PBEsol gives monoclinic Hf6VMoSi4 (space group No. 12) a V/N of 16.9 A^3/atom.